| crystal | symmetry | system | functional | result | measured |
|---|---|---|---|---|---|
| BiSn₆As | R3m | - | PET-OMat-S (machine-learned potential) | V/N 29.4 Å³ per atom | - |
| Cs2CaSnO4 | P1 | - | SevenNet-l3i5 (machine-learned potential) | vt (polycrystal) 2.425 km s⁻¹; elastic-constant Debye temperature TD 306.0 K | - |
| L12 Cu₃Pd | Pm3̄m | ε_[001] = +2%, uniaxial | TPSS | density of states N(E) averaged over approximately EF ± 0.2 eV 0.379 states/eV per atom; average Fermi velocity 6.940 10⁵ m/s | - |
| GaPtIrFe | F4̄3m | - | PBEsol+SOC | net spin moment 0.86 Bohr magnetons per atom | - |
| RbCrSe2 | C2/c | - | SCAN0 | highest spin moment of any atom 2.798 μ_B | - |
| CuPt₃Ge₆ | R3̄m | - | optB88-vdW | density of states N(E) averaged over approximately EF ± 0.2 eV 0.341 states/eV per atom | - |
| CaCrO₄ (calcium chromate) | Imma | - | r²SCAN | mass density 3.100 g/cm³; mean NN distance 1.771 Å; cell parameter a 5.677 Å; lattice parameter b 7.641 Å; lattice parameter c 7.710 Å; avg. NN distance at the Ca site (12 neighbors) 2.871 Å | CaCrO4 (chromatite, I41/amd): density 3.14 g/cm³ |
| TlCsSe | P4/nmm | - | optB88-vdW | formation energy from the elements -0.95 eV/atom | - |
| CdSn₂S₃ | I4/mmm | I4/mmm ordering | r²SCAN | cell parameter a 4.075 Å; lattice parameter c 17.16 Å; mass density 5.197 g/cm³; mean NN distance 2.645 Å | - |
| Sn₄La₃Ge₂ | C2/m | - | GGA-PBEsol | computed band gap 0.00 eV | - |
| Ga6NP5 | P3m1 | - | PET-OMat-S (machine-learned potential) | V/N 19.3 Å³ per atom | - |
| C₂H₅NO₂ | P2₁ | at 4 gigapascals | HSE06+D3 | computed Eg (direct) 7.077 eV; enthalpy difference with respect to the P31 structure -1.32 meV per atom | - |